DFT results

compound	space group	case	method	result
Cr3MnGa2 intermetallic	P4mm, tetragonal	point defect Ge_Ga (next to 6 Cr, 4 Ga and 4 Mn), 1 out of 8	HSE	average DOS within approximately ±0.4 eV of the Fermi level 0.483 states/eV per atom
lead tin sulfide (Pb4Sn3S7)	R3m, rhombohedral	-	GGA-PBEsol	Hill shear modulus 33.51 GPa; Hill-averaged Young's modulus 84.79 GPa; C11 102.9 GPa; C12 30.71 GPa; C13 46.89 GPa